Simulation summary

r2SCAN+rVV10 run on ClCrInO4 [P4/n] finished: formation enthalpy = -1.72 eV atom⁻¹